Compound  Space group  System  Functional  Remark  Result
hydrogenated amorphous silicon, with 10% H (modelled as H12Si108)  -  reaction Si-H + HCl → Si-Cl + H2 of one molecule with one Si-H bond, lowest found in a search over such bonds  r²SCAN+rVV10  this method missed its lab check on reaction energies; a learned potential made the glass; some cells of the glass have a lower form  reaction energy (from the free gas and the empty glass, with the by-product removed to the gas, negative if favourable) -0.92 eV
β-Si3N4(0001) with 6.0 NH2 and 6.0 NH per nm²  -  etch step (*N)2SiF2 + CHF3(g) → (*N)SiF3 + *N(CHF2) (CHF3 breaking the Si-N back bond; once the site has reacted with 1 HF; the site also has a dative bond to *NH2), 1.50 nm² cell  RPBE//r²SCAN+rVV10  r2SCAN+rVV10 missed its lab check on barriers  activation barrier (from the adsorbed state) 3.57 eV; transition-state energy (relative to the separated reactants) 3.53 eV; reverse barrier 1.88 eV
a-InGaZnO (In:Ga:Zn = 1:4:1)  -  Ga atom (bonded to 4 O; 3.17 Å from the defect) at an O vacancy (charge 0; the missing O was bonded to 1 Ga and 2 Zn; nearest metals Zn at 1.5 Å, Ga at 1.7 Å, Zn at 1.9 Å, Ga at 3.2 Å and In at 3.6 Å)  r²SCAN  not checked against measurements; a learned potential made the glass; includes a lasting rearrangement of the glass; with the core hole its sign may differ  initial-state Ga 1s binding-energy shift (relative to its element's mean in the defect-free film) 0.09 eV; initial-state Ga 1s binding-energy shift (relative to the same atom without the defect) 0.08 eV
ZrC  Fm-3m  cleavage on the (210) plane, with a stepped cut in a cell of 4.71 × 10.54 Å  r²SCAN+rVV10 on r²SCAN geometries  not checked against measurements  relaxed work of separation (both faces together, for the lowest structure found in r2SCAN) 5.33 J/m²
fluorinated monoclinic HfO2(001), with 7.6 bridging F per nm²  -  surface Hf atom (bonded to 4 O, 2 F and H, and to B of the adsorbate; 1.0 Å below the adsorbate-free surface's top heavy atom) beside reacted B2H6 (rearranged), coverage 0.95 per nm²  r²SCAN+rVV10  one of several forms of this termination; the surface is metastable, as it has a lower form; other products may be lower  shortest bond length Hf-O 2.03 Å; longest bond length Hf-O 2.27 Å; shortest bond length Hf-F 2.09 Å; longest bond length Hf-F 2.12 Å; bond length Hf-H 2.19 Å; bond length Hf-B (to the adsorbate) 2.69 Å
amorphous InZnO_x (In/Zn = 1/2)  -  In atom (bonded to 5 O; 2.78 Å from the defect) at interstitial H (charge -1; as a hydroxyl; nearest metals Zn at 2.2 Å, Zn at 2.5 Å, Zn at 2.6 Å, In at 2.8 Å and In at 2.9 Å)  LAK on r²SCAN geometries  such values missed their lab check, which had only other elements; a learned potential made the glass; it may ionize in a larger cell; metals trap two of the electrons, and in HSE06 such forms are almost never as stable as charge +1  quadrupole coupling C_Q of ¹¹⁵In 239 MHz
ZrSiO₄  I4₁/amd  vacancy–vacancy complex (V_Si–V_O), charge -3, spin 1/2, about Cs symmetry, nucleus: Zr with 7 O at 2.14 to 2.30 Å, with the most spin  HSE06  hardly checked against measurements for such a metal; the orbital term is left out, and may be large; the isotropic part lacks core polarization  axial ⁹¹Zr hyperfine coupling b (A∥ = a + 2b) -20.2 MHz
amorphous SiO2 with 4.1 F per nm²  -  etch step (*O)2SiF2 + HF(g) + H2O(g) → (*O)SiF3 + *OH + H2O(g) (HF breaking the Si-O back bond, with H2O as the proton's relay; once the site has reacted with 1 HF), at the Si that starts bonded to F at 1.56, F at 1.57, O at 1.60 and O at 1.60 Å, whose 1.60 Å bond breaks, 1.45 nm² cell  RPBE//r²SCAN+rVV10  not checked against measurements; one patch of a glass that a learned potential made; one site of one small amorphous model; the surface is metastable, as it has a lower form  co-adsorption energy of both molecules before reaction (negative if bound) -0.21 eV; reaction energy (from the separated reactants to the separated products) -0.24 eV; reaction energy (from the separated reactants to the adsorbed products, before desorption) -0.45 eV; desorption energy of the gaseous product 0.21 eV
hydrogen interstitial (H_i) in amorphous InGaZnO₄  -  S8 (168-atom structural model)  DD-PBE0 + transition-state theory with r²SCAN prefactors  a learned potential made the glass; the activation energy is too high, to judge by measurements; corrected for the glass's own relaxation  log10 of the defect's diffusivity in cm²/s (charge +1, at 100 °C) -19.0; log10 of the defect's diffusivity in cm²/s (charge +1, at 200 °C) -15.4
amorphous Si2N2O with 1.7 NH2, 3.4 OH and 3.4 NH per nm²  -  surface Si atom (bonded to O and N, and to 2 O of the adsorbate; 1.6 Å below the adsorbate-free surface's top heavy atom) beside reacted RuO4 (turned into H2NO4Ru (with NH2 from the slab, on Si)), coverage 0.85 per nm²  r²SCAN on r²SCAN+rVV10 geometries  one small patch, and a learned potential made the glass; the surface is metastable, as it has a lower form; other products may be lower; less sure, as electrons probably drifted into a level that the hole pulls down  Bader charge of Si (with the core hole, counting its charge) 3.30 e
TiB2  P6/mmm  Y on Ti's site  r²SCAN  -  Bader charge of Y 1.50 e; magnetic moment of Y 0 μB; relaxation volume 10.0 Å³; shortest Y-B distance 2.45 Å; shortest Y-Ti distance 3.04 Å
β-MoSi₂  P6₂22  phosphorus interstitial, chemical potentials referenced to the elemental phases  HSE06  an unsure finite-size correction; a lower state may be missing; not checked against measurements  formation energy with Fermi level at valence band top (charge +1) 6.85 eV
a parallel bilayer of GaSe in AbbA BccB stacking  -  at +2% biaxial strain, sites lettered from the bottom, anions in capitals  r²SCAN+rVV10  not checked against measurements  valence band maximum relative to the vacuum above (at 0.14 of the way from Γ to K) -5.658 eV; share of the valence band maximum on layer 1 from the bottom 49 %; share of the valence band maximum on layer 2 from the bottom 51 %; conduction band minimum relative to the vacuum above (at Γ) -4.088 eV; share of the conduction band minimum on layer 1 from the bottom 50 %; share of the conduction band minimum on layer 2 from the bottom 50 %
cubic La₂O₃  Ia3̄  lead dopant on a lanthanum site, Wyckoff 8a site, 6-fold coordinated by O, mean neighbour distance 2.45 Å  DD-RSH-CAM  -  distance from the Pb atom to its nearest neighbour, O (charge -3) 2.53 Å; displacement of the Pb atom from the lattice site (charge -3) 0.76 Å
protolytic elimination of HCl from SnH₃Cl + H₂ to form SnH₄ in the gas phase  -  -  PBE0-D3(BJ)//ωB97X-D3(BJ)  -  reaction enthalpy at 298 K 70.2 kJ/mol
bare α-Al2O3(0001)  -  Al atom (bonded to C and 2 Cl, and to 3 O of the surface) of intact adsorbed AlMeCl2, coverage 0.73 per nm²  r²SCAN ΔSCF on r²SCAN+rVV10 geometries  not checked against measurements  core-level Al 2p3/2 binding-energy shift (relative to Al bonded to C and 2 Cl in gaseous AlMeCl2) -1.20 eV; initial-state part of the Al 2p3/2 shift (relative to Al bonded to C and 2 Cl in gaseous AlMeCl2) 0.07 eV; final-state (screening) part of the Al 2p3/2 shift (relative to Al bonded to C and 2 Cl in gaseous AlMeCl2) -1.27 eV
Zn₂SnO₄ (P₄₁₂₂) with Si replacing 12.5% of the Zn atoms, i.e. 3.1×10²¹ Si atoms per cm³  -  neutral periodic dopants (4 O neighbours), undoped r2SCAN lattice, 1 site symmetry  r²SCAN  not checked against measurements; the host is distorted throughout the cell  lattice strain along c if the cell were freed 0.029 %; lattice strain perpendicular to c if the cell were freed 0.425 %; linear lattice strain per dopant density 0.95 Å³; calculated change in the band gap from the dopants' lattice strain alone -0.028 eV
Mo3Al  Pm-3n  He trapped at a vacancy of Mo  r²SCAN  not checked against measurements  log10 of the vacancies per host atom needed to trap half of the He (100 °C) -48.7; log10 of the vacancies per host atom needed to trap half of the He (400 °C) -27.1; log10 of the vacancies per host atom needed to trap half of the He (800 °C) -16.9
rutile SnO₂  -  silicon dopant on a tin site, total magnetic moment 1 μB for q = +1 and 0 μB for q = 0  HSE06  from an extrapolated curve; such values missed their lab check  relaxation energy (charge +1, from the geometry of charge 0) 1.12 eV; Huang Rhys factor (charge +1, from the geometry of charge 0) 34
(111) face of bare rhodium  -  ordered monolayer of the carboxylic acid C7H5F9O2 (R-COOH → RCOO* + ½ H2, R = 1H,1H,2H,2H-perfluorohexyl)  r²SCAN+rVV10 on rev-vdW-DF2 geometries  not checked against measurements; a small difference, which magnifies errors  reaction energy per added molecule (on going from 2.30 to 2.68 per nm², negative if favourable) -1.7 eV; reaction energy per added molecule (on going from 2.68 to 3.22 per nm², negative if favourable) -1.7 eV
aqueous [VO(C2HO4)(C2H2O4)(OH)(H2O)2]⁺  -  distorted octahedral, singlet, ligand bound by 2 carboxyl O, protonated at carboxyl O ×3; ligand, in any protonation state: oxalate  B3LYP-D4/C-PCM with no outer waters  -  O-H bond length of the most positive H 0.974 Å; zero-point energy 411.8 kJ/mol; coordination number of V 6
polar orthorhombic Hf₀.₇₅Zr₀.₂₅O₂ (space group 29) with a cation-site Si fraction of 3.12%  -  unstressed, one Hf₂₃Zr₈SiO₆₄ SQS, +P to −P along the lowest unconstrained path located, 32 f.u. switched  HSE06 on r²SCAN+rVV10 geometries  -  calculated band gap (at the transition state) 5.92 eV
amorphous In-Ga-Zn oxide (In:Ga:Zn = 1:1:2)  -  O atom (bonded to 1 In, 1 Ga and 1 Zn at 1.85 to 2.08 Å), defect-free, quenched sample 7  r²SCAN with semicore states  such values missed their lab check; a learned potential made the glass  quadrupole coupling C_Q of ¹⁷O 3.98 MHz
amorphous InZnO_x (In/Zn = 5/1)  -  O atom (bonded to 3 In; 2.85 Å from the defect) at an O vacancy holding one H (charge +1; as H on metal; the missing O was bonded to 4 In; nearest metals In at 2.0 Å, In at 2.3 Å, In at 2.5 Å, In at 2.9 Å and Zn at 3.4 Å)  LAK on r²SCAN geometries  such values missed their lab check; a learned potential made the glass  quadrupole coupling C_Q of ¹⁷O 3.23 MHz
Au  Fm3̄m  neutral lattice vacancy  r²SCAN  not checked against measurements  formation energy 0.43 eV
single V adatom on the Ni(100) surface  -  -  RPBE  functionals disagree on its spin  distance to the nearest Ni atom (at its lowest site) 2.27 Å; height above the clean surface's outermost atom (at its lowest site) 1.43 Å; Bader charge (at its lowest site) 0.78 e; magnitude of its Hirshfeld spin moment (at its lowest site) 1.49 μB
Ge(111):H (1 H per top Ge)  -  etch step (*Ge)3Ge(CH3) + H2O(g) → (*Ge)2Ge(CH3)(OH) + *GeH (H2O breaking the Ge-Ge back bond), in-plane cell area of 1.25 nm²  r²SCAN+rVV10  this method missed its lab check on barriers  activation barrier (from the adsorbed state) 2.07 eV; transition-state energy (relative to the separated reactants) 1.94 eV; reverse barrier 0.99 eV; overall barrier (largest rise from any state to a later one) 2.07 eV
tantalum nitride (TaN)  P6̄2m  vacancy-mediated beryllium diffusion, replacing tantalum, with a tantalum-site vacancy as its partner  RPBE on r²SCAN geometries  not checked against measurements; activation energies built on it missed their lab check  migration barrier (along [001]) 4.31 eV; upper bound on the migration barrier (in all three dimensions) 4.31 eV; top of the highest hop in which the guest moves (above the lowest guest-vacancy pair) 2.64 eV
gas-phase reaction W((CH₃)₃CN)2(N(CH₃)₂)2 + CH₃OH ⟶ W((CH₃)₃CNH)((CH₃)₃CN)(N(CH₃)₂)2(CH₃O), an addition  -  -  ωB97X-D3(BJ)  -  H-O distance (broken bond, in the product) 2.26 Å; H-O Mayer bond order (broken bond, in the product) 0.00; W-O distance (new bond in the product) 2.02 Å; W-O Mayer bond order (new bond in the product) 0.66; H-N distance (new bond in the product) 1.01 Å; H-N Mayer bond order (new bond in the product) 0.93
NbN  P-6m2  interstitial Ge  PBEsol on r²SCAN geometries  not checked against measurements; it pushes an atom of N off its site  solution energy (against bulk Ge) 9.45 eV
polar orthorhombic (Pca21) HfO2 with Ti on 12.5% of the cation sites  -  clamped to the polar phase's (001) plane at -2% biaxial strain, in its own lowest orientation, one quasi-random Hf28Ti4O64 cell  r²SCAN+rVV10  not checked against measurements  energy relative to the polar Pca21 film -19.3 meV per formula unit
one excess Rh atom in hydrogenated a-Si with 10% H  -  averaged over cells with only the lowest-energy site of each counted  PBEsol on r²SCAN geometries  not checked against measurements; a learned potential made the glass; this method may prefer other sites; a charge between them is left out, as it didn't stay on the guest  transition level above valence band (+1/-1) 0.54 eV